Simulation summary

AlB2-type TaB2 in P6/mmm
functional: LDA
DOS within ~0.4 eV of E_F: 0.330 states/eV per atom

LaPtGe2 in Cmcm, (001) surface, 6.6 Å film
functional: SG4
computed E_g: 0.0 eV

orthorhombic InAlAsSb in Pmn2_1, orthorhombic
functional: SCAN+rVV10
computed E_g: 0.6 eV

monoclinic InAlTe3 in Cc, monoclinic
functional: PET-OMAD-S (machine-learned potential)
remark: without LO-TO splitting
ω_max(Γ): 342 cm-1

tetragonal Zr4NbC4 in I4/m, tetragonal
functional: HSE06
remark: doubtful: it includes the strain energy of another functional's geometry
E_f: -0.9 eV atom⁻¹

ordered Sc0.5Al0.5N, (001)-oriented film, t_film ≈ 8 Å, surface ∥ parent {100}_cubic, outermost Sc → In
functional: r2SCAN
ionization energy: 3.2 eV

orthorhombic Ag2GeSbS4 in Pmn2_1, orthorhombic, (110) face, 10.3 Å slab
functional: HISS
computed E_g: 2.4 eV

BaLaPd2Ga2, (11-20) film, about 9 Å thick, with Al for the outermost Ga
functional: r2SCAN
WF: 2.9 eV